Simulation summary

Sc₆Ge₂BiSe₃ (C2/m) by r²SCAN => reflectance at 450 nm 40 %, reflectance at 550 nm 40 %, reflectance at 633 nm 43 %, reflectance at 650 nm 44 %